K₂NO₈I (space group No. 119); LDA; energy of formation: -0.66 eV/atom
niobium vanadium phosphide NbVP₂ (space group No. 44); PBE (remark: doubtful); density of states within about 0.2 eV of the Fermi level: 0.238 states/eV per atom
Si3C (space group P-1), As substituting for C, 1 in 8; GFN1-xTB (tight binding); density of states within about 0.4 eV of the Fermi level: 0.181 states/eV per atom
Al-Ir compound Al₂Ir (space group No. 123), neutral antisite Ir on the Al sublattice, 24 atoms/cell; PW91; density of states within about 0.4 eV of the Fermi level: 0.332 states/eV per atom
2H-SnS2 (space group P-3m1), sheet, 1 layer; HSE06@PBE; calculated smallest direct gap: 2.665 eV; vs lab value: bulk SnS2 (CdI2 type, P-3m1): smallest direct gap = 2.88 eV (single crystal, forbidden direct transitions, optical absorption)
cubic Laves phase HfNi₂, Zr dopant on a Hf site, on 1 of 8 sublattice sites; optB86b-vdW; density of states within about 0.4 eV of the Fermi level: 0.792 states/eV per atom
In8PSb7 (space group P1), neutral Sb vacancy (site 5 of 7), 32-atom cell; HSE03 (remark: doubtful); net spin moment of the cell: 0.000 μB; largest spin moment on one atom: 0.000 μB
(001) SnGeO₄ surface (space group No. 88), t_film = 5.5 Å; SevenNet-l3i5 (machine-learned potential); surface energy: 0.52 J/m2
GaTeCl (space group Pnnm), sheet, 1 layer; r²SCAN+D3(BJ); cleavage energy: 0.24 J/m2
Cs₂PdHgI₅Cl (space group No. 42); HSE06@PBE; calculated band gap: 1.78 eV
Cu-Al compound CuAl, (110)-oriented film, slab thickness of about 10 Å; PBEsol; work function: 4.39 eV
Pt₄GeSi₃ (space group No. 6), neutral antisite Si on the Pt sublattice (site 4 of 4), 32 atoms/cell; r²SCAN+D3(BJ); density of states within about 0.4 eV of the Fermi level: 0.277 states/eV per atom
lithium iron nitride LiFeN (space group No. 186), (112̄0) face, t_film = 5.9 Å; BLYP (remark: doubtful); work function: 2.74 eV
SnGe₄SiN₈ (space group No. 12), neutral antisite Si on the Ge sublattice (6-fold site), 28 atoms/cell; HSE06@PBE; calculated widest gap near the Fermi level: 2.404 eV; calculated gap between filled and empty levels: 2.404 eV
rutile SnO2 (space group P42/mnm), N substituting for O, under +3% of biaxial strain in the (001) plane, 25% N; LDA; lattice constant a: 4.872 Å; lattice constant c: 3.191 Å; mean distance from the doped site to its 3 nearest neighbours: 2.106 Å; change in volume per atom: 1.933 %
Fe₂AsCl (space group No. 99); PBE+D3(BJ); lattice constant a: 3.449 Å; lattice constant c: 5.932 Å; density: 5.226 g/cm³; mean distance to the nearest neighbour: 2.425 Å; mean spacing of the layers: 5.932 Å
hafnium tin oxide HfSnO₄ (space group No. 31), Pb dopant on a Sn site, on 1 of 4 sublattice sites; LDA; substitution energy: 2.72 eV
monoclinic zirconia, neutral vacant Zr site, 24 atoms/cell; PBEsol; net spin moment of the cell: 4 μB; largest spin moment on one atom: 0.834 μB
cobalt silver arsenide CoAgAs₄ (space group No. 166), (112̄0) face, t_film = 8.4 Å; PBE; surface energy: 0.41 J/m2
scandium indium oxide ScIn₃O₆ (space group No. 146); PBEsol; bulk modulus: 171 GPa
clinocervantite (antimony tetroxide), (001) face, t_film = 3.9 Å; PBEsol; mean distance to the nearest neighbour: 1.934 Å; distance between the film's outermost nuclei: 2.432 Å; shortest distance between two atoms: 1.893 Å
Re (space group P63/mmc), (0001) surface, 6.7 Å film; EAM (force field); surface energy: 2.25 J/m2
Ca4IBr7 (space group Cm); r2SCAN; hole mass (harmonic mean over directions): 1.685 m_e; energy of mixing from CaBr2 and CaI2 in the Pnnm structure: 6.052 meV/atom
indium bismuthide (InBi), (100)-oriented film, around 12 angstroms thick, outermost bismuth swapped out for arsenic; WC (remark: doubtful); density of states within about 0.2 eV of the Fermi level: 0.282 states/eV per atom